We ran DFT (PBEsol) on B$_{2}$K$_{3}$Nb$_{2}$O$_{12}$Ta [#38] and found that its mixing enthalpy with respect to P$\bar{6}$2m K$_{3}$B$_{2}$Ta$_{3}$O$_{12}$ and P$\bar{6}$2m K$_{3}$B$_{2}$Nb$_{3}$O$_{12}$ is 0.060 meV per atom.